r2SCAN+rVV10 predicts that monoclinic C₁₄H₈Se₂ (P2₁/c) (ε_biax = +1% in the (100) plane) has an effective mass of electrons of 2.16 m_e.
GGA-PBEsol predicts that monoclinic Cs₂PbZn₂S₄ (C2/m) has an effective mass of electrons of 0.47 m_e.
r²SCAN predicts that monoclinic K₂PdCu₂Cl₈ (C2/m) (remark: doubtful) has an effective mass of electrons of 1.86 m_e.
r2SCAN+D3(BJ) gives CH3N3O2S (P-1) (+3% uniaxial strain along [001], other dimensions held) (remark: doubtful) an effective mass of electrons of 4.71 m_e.
r²SCAN predicts that C8H8I4 (P21/c) (+2% uniaxial strain along [010]) has an effective mass of electrons of 1.81 m_e.
GFN1-xTB (tight binding) gives 21R-SiC (R3m) an effective mass of electrons of 0.57 m_e. In the lab, SiC (alpha, wurtzite, P63mc) shows an electron mass of 0.6 m_e (300 K).
HSE gives rhombohedral Be₂BO₃H (R3̄c) (+3% biaxial strain in (0001), no Poisson relaxation) an effective mass of electrons of 1.37 m_e.
GGA-PBEsol predicts that rhombohedral NiCdF₆ (R3̄) (uniaxial [0001] strain of +1%) (remark: doubtful) has an effective mass of electrons of 3.33 m_e.